Computed values

DFT (r2SCAN) gives ZrS₂ in R3̄m a theoretical E_gap of 1.1 eV. When ZrS2 (phase not stated) is measured, the band gap is 1.68 eV (indirect).